First-principles data

Crystal  System  Method  Remark  Solution energy (taking up NH3 and giving off H2O) [eV per N]
a free-standing (101) film of 6 cation layers cut from tetragonal (P42/nmc) Hf0.5Zr0.5O2  indexed on a 3.6 × 3.6 × 5.2 Å cell, Hf and Zr in alternate planes, bare, doped with 2 N for O and 1 O vacancy per 45 Å² cell, dopants in the second cation layer  one-shot HSE06 on r2SCAN+rVV10 orbitals and geometries  not checked against measurements; the doped film is only metastable  2.091